compound; space group; theory; Ru–O nearest-neighbor distance [Å]; In–O nearest-neighbor distance [Å]; Sr–O nearest-neighbor distance [Å]
Sr₂InRuO₆; C2/m; r2SCAN; 1.95; 2.14; 2.49